DFT results

Within PBE+U, tetragonal N$_{2}$OTi$_{2}$ (No. 139) (remark: doubtful) is found to have an electron effective mass of 0.34 m_e.